First-principles data

rev-vdW-DF2 run on Ge(100)-(2×1), with one H on each dimer atom, band of the Ge-H stretch of GeH bonded to three Ge (5 modes per cell) at the reacting site before the step Ge-H* + Hf(NEtMe)4 → Ge-Hf(NEtMe)3* + HNEtMe, 1.3 nm² cell finished: harmonic vibrational frequency (intensity-weighted average) = 1966 cm-1
HSE06 on r2SCAN geometries run on amorphous Ga-Zn oxide (Ga:Zn = 1:1), O atom (bonded to 3 Ga; 2.45 Å from the defect) at an O vacancy holding two H (charge 0; as two H on metals; the missing O was bonded to 2 Ga and 1 Zn; nearest metals Ga at 1.8 Å, Zn at 1.9 Å, Ga at 2.2 Å, Zn at 3.2 Å and Ga at 3.2 Å) (remark: such values missed their lab check; a learned potential made the glass) finished: oxygen-17 quadrupolar coupling C_Q = 6.58 MHz
HSE06 on r2SCAN+rVV10 geometries run on parallel bilayer InSe with AbbA BccB stacking, layers pressed together at 0.5 GPa, registry given from bottom to top, anions as capital letters (remark: not checked against measurements) finished: calculated band gap = 1.83 eV
HISS run on N-for-O substitution in amorphous Ga-Zn oxide with 2 Ga to every 1 Zn, Ga–O bond distances of 1.89, 1.93 and 1.96 Å at this oxygen site before the defect is introduced (remark: a learned potential made the glass; not checked against measurements, and a related check on crystals missed; one site in one model; includes a lasting rearrangement of the glass) finished: energy change on filling the oxygen vacancy from ½N₂ (charge 0 before and -1 after, Fermi level at the conduction band edge, negative if favourable) = -1.91 eV, energy change on filling the oxygen vacancy from ½N₂ (charge +2 before and -1 after, Fermi level at the conduction band edge, negative if favourable) = -2.32 eV
r2SCAN+rVV10//rev-vdW-DF2 run on elementary step HN(CH₃)₂* + * → CH₃NHCH₂* + H* on Ru(0001) (remark: not checked against measurements) finished: energy of reaction with all species adsorbed separately = -0.41 eV
r2SCAN+rVV10 run on (0001) surface of β-Si₃N₄ bearing 6.0 NH₂ and 6.0 NH per square nanometer, band of the twist of NH2 bonded to two Si (mixed with the Mo-N stretch of N bonded to Mo and Si; the higher in wavenumber of 2 such; one mode per cell) at the reacting site after the step N-H* + MoF6 → N-MoF5* + HF, 1.5 nm² surface cell (remark: the product may have lower forms) finished: assigned motion's contribution to the vibrational band = 55 %
ωB97M(2)//PBE0-D3(BJ) run on gas-phase reaction AuMe3(CO) → AuMe3 + CO (remark: this method missed its lab check) finished: bond dissociation enthalpy at 298 K = 101.2 kJ mol⁻¹
RPBE on rescaled r2SCAN geometries run on Al3Sc [Pm-3m], free-standing 1.18 nm thick (111) film, 5 atomic layers, with 3.5 O atoms/nm² adsorbed in an ordered layer on the top face, 300 K, current along [1-21] (remark: not checked against measurements) finished: conductance per unit width in the ballistic limit (Fermi energy shifted by -0.2 eV) = 5.96 G₀/nm, conductance per unit width in the ballistic limit (Fermi energy shifted by -0.1 eV) = 5.36 G₀/nm, conductance per unit width in the ballistic limit (Fermi energy shifted by +0.1 eV) = 5.17 G₀/nm, conductance per unit width in the ballistic limit (Fermi energy shifted by +0.2 eV) = 5.20 G₀/nm
rev-vdW-DF2 run on the reaction Rh(acac)(cod)* → Rh(cyclo[CH2CH2CHCHCH2CHCHCH])(acac)* + H* on Rh(111) precovered with 2.5 CH3 per nm², 1.57 nm² cell, acac: acetylacetonate, cod: 1,5-cyclooctadiene (remark: this method missed its lab check on clean surfaces' barriers; the layer rearranges into a higher form than its reference, and a lower one may exist; the search may have missed a lower arrangement of the layer) finished: activation energy from the adsorbed reactant = 0.88 eV
LAK on r2SCAN geometries run on amorphous In-Ga-Zn oxide (In:Ga:Zn = 1:2:1), In atom (neighbours O at 2.11, 2.11, 2.13 and 2.17 Å; H at 1.88 Å; nearest metal Ga at 3.06 Å; 1.88 Å from the defect) at an O vacancy holding one H (charge +1; as H on metal; the missing O was bonded to 2 In and 1 Ga; nearest metals In at 2.0 Å, In at 2.1 Å, Ga at 3.0 Å, In at 3.3 Å and Zn at 3.3 Å) (remark: such values missed their lab check, which had only other elements; a learned potential made the glass) finished: nuclear quadrupole interaction constant C_Q(¹¹⁵In) = 164 MHz, electric-field-gradient (EFG) asymmetry η = 0.63
r2SCAN+rVV10 run on H-covered Si(111) with one adatom bound to each topmost Si, etch step (*Si)GeF3 + HCl(g) → *SiH + GeClF3(g) (HCl breaking the last Ge-Si back bond), cell area 1.15 nm² (remark: its k-points omit Γ, so the gap may be too wide) finished: energy of the highest occupied state of the initial slab, referenced to vacuum = -5.98 eV, E_LUMO − E_vac of the slab before reaction = -4.55 eV, position of the slab's highest occupied electronic level after the step and loss of any gaseous product (vacuum level set to zero) = -5.05 eV
HISS run on O vacancy with 2 added H atoms near the amorphous Al₂O₃/amorphous InGa₃Zn₂O₈ interface, distance from interface 1 into the amorphous InGa₃Zn₂O₈: 4.9 Å (remark: one site in one model; shallow levels aren't counted; the passivant doesn't stay bonded at the defect; a nearby site is lower; a lower state of another sort isn't counted; includes a wider rearrangement of the stack) finished: stable charge state at the VBM of amorphous InGa₃Zn₂O₈ = 4 e, charge state of lowest formation energy at the conduction band minimum of amorphous InGa₃Zn₂O₈ = 2 e